Simulation summary

crystal	space group	system	theory	remark	result
Rh	Fm-3m	Zn migration by the vacancy mechanism, path: the lowest for long-range travel, on Rh's site, paired with a vacancy of Rh	DFT-r2SCAN	-	E_mig 1.68 eV
amorphous InGaZnO₄ generated with a cooling rate of 270 K/ps	-	Ga atom (with a share of the trapped electrons; neighbours O at 1.86, 1.87 and 1.95 Å; nearest metal Zn at 2.64 Å; 1.52 Å from the defect) at an O vacancy (charge 0; the missing O was bonded to 1 In, 2 Ga and 1 Zn; nearest metals Ga at 1.5 Å, Zn at 1.7 Å, Ga at 2.4 Å, In at 2.5 Å and In at 3.5 Å)	HSE06 on r2SCAN geometries	such values missed their lab check; a learned potential made the glass	⁷¹Ga NMR quadrupolar coupling parameter C_Q 17.7 MHz; electric-field-gradient (EFG) asymmetry η 0.20
the gas-phase dissociative electron attachment e⁻ + GaH3(PH3) → GaH2(PH3) + H⁻	-	-	PBE0-D3(BJ)//ωB97X-D3(BJ)	not checked against measurements	minimum energy thermochemically required for the reaction at 0 K 2.69 eV
α-Ga₂O₃	R-3c, rhombohedral	In-on-Ga substitution, neutral, 1e20 defects/cm³, averaged over directions	r2SCAN + T-matrix and Boltzmann transport	this method missed its lab check	κ_L reduction at room temperature 5.3 %; thermal resistivity increment ΔW (300 K) 3.4 m K/kW
gas-phase reaction Ga(NMe2)3 + HF → GaF(NMe2)2 + HNMe2	-	-	transition-state theory on PBE0-D3(BJ)	not checked against measurements; the reactants first form a complex; the barrier from the reactants' complex may be much higher	log10 of the effective first-order rate constant in s⁻¹ for 100 Pa of coreactant at 400 °C 6.5
gaseous W(CO)4(PH3)⁺	-	cation of: tetracarbonyl(phosphine)tungsten	ωB97M-V//ωB97X-D3(BJ)	-	GS spin multiplicity 2
tetragonal PbTiO₃	P4mm, tetragonal	W-on-Pb substitution	G0W0@r2SCAN + r2SCAN relaxation energies	spin-orbit coupling matters here, and is left out; less sure for a partly filled d or f shell; the host's gap is unsure; not converged with the cell's size; not checked against measurements	transition level (+3/+4) above E_v 1.26 eV
unsupported 6-cation-layer HfO₂ (101) slab cleaved from the tetragonal P42/nmc phase	-	indexed on a 3.6 × 3.6 × 5.2 Å cell, bare, doped with 2 Sc for Hf and 1 O vacancy per 45 Å² cell, dopants in the middle layers	r2SCAN+rVV10	not checked against measurements; includes the doped film's leaving its phase	solution energy (taking up bixbyite Sc2O3 and giving off monoclinic HfO2) -0.211 eV per Sc; abs. change in face-to-face E_vac offset (doped vs. undoped) 0.22 eV
the gas-phase dissociative electron attachment e⁻ + SnH2(SiH3) → SnH2⁻ + SiH3	-	-	CCSD(T)//ωB97X-D3(BJ)	not checked against measurements	minimum energy thermochemically required for the reaction at 0 K 0.53 eV
gas-phase dissociative ionization e⁻ + Zn(vinyl)2 → Zn(vinyl) + C2H3⁺ + 2 e⁻	-	-	CCSD(T)//ωB97X-D3(BJ)	not checked against measurements	minimum energy thermochemically required for the reaction at 0 K 12.25 eV
amorphous In-Ga-Zn oxide (In:Ga:Zn = 4:2:3)	-	Ga atom (bonded to 4 O; 2.42 Å from the defect) at an O vacancy (charge +2; the missing O was bonded to 1 In, 1 Ga and 1 Zn; nearest metals Zn at 2.1 Å, Ga at 2.4 Å, In at 2.5 Å, In at 3.0 Å and Zn at 3.0 Å)	DFT-r2SCAN	not checked against measurements; a learned potential made the glass; without the cell's charged background, about 0.2 eV higher per unit of positive charge; with the core hole its sign may differ	initial-state Ga 1s core-level shift (CLS) from the mean Ga binding energy in the defect-free film 0.03 eV; Ga 1s binding energy shift without final-state effects, relative to the same atom in the absence of the defect 0.14 eV
YAlGe	Cmcm, orthorhombic	r2SCAN structure, axes a < c < b	PBEsol + Boltzmann transport with a constant mean free path	the same calculation in r2SCAN missed its lab check; a component's sign depends on the scattering that is assumed; so anisotropic that a polycrystal's value can lie far from the mean	ordinary low-field Hall coefficient R_H for B ∥ a at 295 K (negative for electrons) 0.311 ×10⁻¹⁰ m³/C; ordinary Hall coefficient R_0 at 295 K in a weak field parallel to b (negative for electron-like carriers) 0.133 ×10⁻¹⁰ m³/C; initial slope dρ_H/dB of the ordinary Hall resistivity at 295 K for B ∥ c (negative if electron-like) 11.4 ×10⁻¹⁰ m³/C; orientationally averaged weak-field ordinary Hall coefficient at 295 K 3.93 ×10⁻¹⁰ m³/C
ZnSe	-	B-on-Zn substitution, charge +1, no free-carrier scattering, 1e20 defects/cm³	r2SCAN + T-matrix and Boltzmann transport	this method missed its lab check on dopants that give free carriers; the defect's scattering is probably a little low	average defect scattering rate of 0.5 THz phonons from the force-constant difference alone 0.021 ns⁻¹; average defect scattering rate of 1 THz phonons from the force-constant difference alone 0.55 ns⁻¹; average defect scattering rate of 1.5 THz phonons from the force-constant difference alone 6.6 ns⁻¹; average defect scattering rate of 2 THz phonons from the force-constant difference alone 29 ns⁻¹; average defect scattering rate of 3 THz phonons from the force-constant difference alone 63 ns⁻¹
the fcc Al(111) / CsCl-type RuAl(110) junction	-	listed from the bottom up, matched at 13:7 surface cells, strained by up to 1.2%, close-packed rows parallel	DFT-r2SCAN	this method missed its lab check; an idealized interface; it has moments that may be an artifact	W_adh, RuAl on Al 3.84 J m⁻²
amorphous oxide of In and Ga in the atomic ratio 1:2	-	Ga atom (bonded to 4 O; to 5 O without the defect; 2.73 Å from the defect) at interstitial H (charge +1; as a hydroxyl; nearest metals Ga at 2.5 Å, Ga at 2.5 Å, Ga at 2.7 Å, Ga at 3.3 Å and Ga at 3.5 Å)	HSE06 on r2SCAN geometries	such values missed their lab check; a learned potential made the glass	⁷¹Ga NMR quadrupolar coupling parameter C_Q -21.9 MHz
bare Ru(0001)	-	band of the N-H stretch of NH bonded to N and two Ru (one mode per cell) at the reacting site after the step N2H4 → NHNH2* + H* (N2H4 dissociates at a bond to H), 1.0 nm² cell	r2SCAN+rVV10	the product may have lower forms	bond length averaged over the stretching bonds 1.019 Å; k_∥ (Cartesian, interatomic, along the bond) 39.3 eV/Å²
N(CH₃)₂ loss from AlH₂(N(CH₃)₂)* to give AlH₂* + N(CH₃)₂* on molybdenum (110)	-	-	optB88-vdW//rev-vdW-DF2	this method puts whole depositions too far uphill	energy change of the surface reaction, each species adsorbed on its own -0.02 eV
am-HfO₂ with a surface OH concentration of 6.7 per nm²	-	surface O atom (bonded to O and 3 Hf; 4.6 Å below the adsorbate-free surface's top heavy atom; one of 2 alike) beside reacted ClF3 (split into ClF (with no bond to the surface) and 2 × F (on Hf)), coverage 0.84 per nm²	r2SCAN ΔSCF on r2SCAN+rVV10 geometries	its lab check passed, but had no case like this; one small patch, and a learned potential made the glass; other products may be lower	O 1s initial-state shift vs. the substrate line 2.29 eV
two-atom system of uncharged He and Sr in free space	-	lowest electronic state found, spin-unrestricted	scalar-relativistic r2SCAN	-	N_α − N_β at R = 2.2 Å 0.00; N_α − N_β at R = 2.4 Å 0.00; N_α − N_β at R = 2.6 Å 0.00; N_α − N_β at R = 2.8 Å 0.00; N_α − N_β at R = 3 Å 0.00; N_α − N_β at R = 3.25 Å 0.00
aqueous cleavage of the Ti-N bond of Ti(OH)3-NH2 (a cluster model of the oxidised surface of a nitride of Ti) by HO2⁻ (keeping its O-O bond)	-	3 further explicit waters, etchant at 1 mol/L, a path on which the metal first binds the new group	ωB97M-V/SMD//B3LYP-D4	this method missed its lab check; the change with temperature is unreliable; the metal has fewer neighbors than in many solids, so may react far more easily than its film; the metal may hold too few waters; ωB97M-V's barriers on metals are below measured ones	Gibbs free energy barrier at 80 °C (largest rise from the reactants or any preceding minimum) 45.9 kJ/mol; log10 of the pseudo-first-order Eyring rate constant per bond in s⁻¹ at 80 °C and 1 mol/L etchant 6.1
wurtzite ZnO	P63mc	B on O's site, in the growth that favours it most, with chemical potentials relative to the elements of -1.73 eV for B and -3.28 eV for O	r2SCAN with HSE06 band edges	not checked against measurements	defect formation energy at the valence band maximum (q = +3) -2.44 eV
hydroxylated α-Al₂O₃(0001) (15.3 μ-OH nm⁻²) after adsorbing 0.7 HF nm⁻²	-	1.37 nm² cell	HSE06//r2SCAN+rVV10	a rebuilt layer, which a real surface needn't reach	shift of the vacuum level from the unmodified surface, relative to the potential deep in the slab 0.09 eV
Cl-covered InP(110) at a coverage of 4.1 Cl atoms/nm², starting from the clean surface	-	reaction HCl(g) → Cl(surface) + 1/2 H2(g), 1.47 nm² cell	r2SCAN+rVV10	this method missed its lab check on metals; a rebuilt layer, which a real surface needn't reach	cumulative average reaction energy up to this coverage, starting from zero -1.07 eV
amorphous multicomponent oxide with In, Ga and Zn cations in a mole ratio of 1:1:2	-	36 Zn atoms, defect-free, quenched sample 5	r2SCAN with semicore states	such values missed their lab check; a learned potential made the glass	mean absolute ⁶⁷Zn quadrupolar coupling constant C_Q over all sites 22.6 MHz; mean absolute ⁶⁷Zn quadrupolar coupling constant C_Q over the 31 sites coordinated by 4 O atoms 22.1 MHz; mean absolute ⁶⁷Zn quadrupolar coupling constant C_Q over the 4 sites coordinated by 5 O atoms 17.8 MHz